Simulation summary

Ba2AlNbO6 (Fm-3m); GGA-PBEsol (remark: doubtful); electron band mass 0.96 m₀
BSe (Fmm2); AFQMC; cohesive energy per atom 4.550 eV atom⁻¹